Computed values

Crystal, Space group, Theory, Result
AlB2-type gadolinium diboride, -, r2SCAN meta-GGA, max. atomic moment 7.09 μ_B; μ0M 2.31 T; absolute spin polarisation at the Fermi level 37 %; energy of the lowest non-ferromagnetic order relative to the ferromagnetic state 17 meV per magnetic atom
copper(II) molybdate, P2_1/c, r²SCAN+U, max. atomic moment 0.73 μ_B; μ0M 0.00 T; energy of the lowest non-ferromagnetic order relative to the ferromagnetic state -3 meV per magnetic atom